r2SCAN+U+rVV10 shifted to the HSE06 gap predicts that cesium thallium titanium bromide (CsTl2TiBr6) [C2/m, No. 12] has a long-wavelength index of refraction of 1.94, a high-frequency dielectric constant of 3.77, a refractive index at 589 nm of 2.01, a long-wavelength Δn of 0.040, a birefringence at 589 nm of 0.054 and a direct absorption onset at α = 1 μm⁻¹ of 3.72 eV.
r2SCAN+rVV10 gives sodium thulium bismuth selenide (Na3TmBi2Se6) [C2/m, No. 12] (remark: 4f levels left out) an energy above the convex hull of 4 meV atom⁻¹, a density ρ of 6.07 g/cm3 and a formation enthalpy with spin-orbit coupling of -1.186 eV per atom.
r2SCAN predicts that intermetallic GdMn12 [Imm2, No. 44] has a largest sphere-integrated spin magnetic moment of 7.13 μ_B.
r2SCAN gives potassium rhenium oxide (K3ReO5) [P3121, No. 152] a calculated smallest direct gap of 3.28 eV and a calculated fundamental gap including spin–orbit effects of 3.19 eV.
r2SCAN predicts that intermetallic Hf3CuZn2 [P4/mmm, No. 123] has a mean Bader charge on hafnium atoms of 1.15 e, a mean Bader charge on copper atoms of -1.26 e and a mean Bader charge on zinc atoms of -1.09 e.
r2SCAN+rVV10 predicts that cesium rubidium thallium bromide (CsRbTlBr3) [P21/m, No. 11] has a Tl–Br nearest-neighbor distance of 3.19 Å, a Rb–Br nearest-neighbor distance of 3.40 Å and a Cs–Br nearest-neighbor distance of 3.62 Å.
r2SCAN+U predicts that Rb3Mn2F7 [I4/mmm] has an average manganese spin moment with its induced spin polarisation included of 5 μ_B.
r2SCAN+rVV10 gives thallium indium protactinium sulfide (Tl2InPaS4) [P2/m, No. 10] a V/N of 28 Å³/atom.